Computed values

Task: estimate the GGA-PBEsol result for Bi2EuMn2 (P-3m1) (remark: not the ground state).
Answer: total magnetic moment per atom 3.1 Bohr magnetons per atom